Computed values

| compound | space group | system | method | atomic volume [Å3/atom] |
|---|---|---|---|---|
| Ga₂AlPAs₂ | I4̄m2, tetragonal | biaxial ε_∥ = -3.6%, (100) plane | LDA | 20.6 |
| zinc-blende Si₀.₅Ge₀.₅ | - | - | LDA | 20.9 |
| Mg₃Al | Pm3̄m, cubic | - | PBE | 21.2 |
| Zn2SSe | P3m1 | - | PBE | 21.8 |
| ordered Ge₀.₅Si₀.₅O₂ | Cm, monoclinic | ordering with Cm symmetry, 75% of pairs unlike | PBE | 19.1 |
| Zr₃Al₃C₅ | P6₃/mmc, hexagonal | biaxial ε_∥ = +2%, (0001) plane | PET-MAD-S 1.6 (machine-learned potential) | 12.6 |
| ZrNb₃O₈ | Cmmm, orthorhombic | - | LDA | 11.7 |
| ScGe2SbSe5 | P3m1 | - | rev-vdW-DF2 | 24.1 |